DFT results

[DFT (r2SCAN)] Ti20Se19 (P1): states at the Fermi level = 0.30 per eV per atom
[DFT (r2SCAN)] SrPtAu (Imma): states at the Fermi level = 0.24 per eV per atom
[DFT (r2SCAN)] RuRh5B4 (C2/m): states at the Fermi level = 0.57 per eV per atom
[r2SCAN+rVV10] Na3CrV2Te6 (C2/m): states at the Fermi level = 0.31 per eV per atom
[DFT (r2SCAN)] Ag2AuAl (I4/mmm): states at the Fermi level = 0.25 per eV per atom
[DFT (r2SCAN)] LaAgAl2Si (Imm2): states at the Fermi level = 0.27 per eV per atom
[DFT (r2SCAN)] SrZn2InGe (I4mm): states at the Fermi level = 0.22 per eV per atom
[DFT (r2SCAN)] NiPd5Se8 (F-43m): states at the Fermi level = 0.53 per eV per atom
[r2SCAN+rVV10] Ru2Te3Se (Pm): states at the Fermi level = 0.24 per eV per atom
[DFT (r2SCAN)] CoIn2 (P4/mmm): states at the Fermi level = 0.83 per eV per atom
[DFT (r2SCAN)] Mg8In3Bi2 (Cmmm): states at the Fermi level = 0.32 per eV per atom
[DFT (r2SCAN)] Zr5Al3N (P63/mcm): states at the Fermi level = 0.62 per eV per atom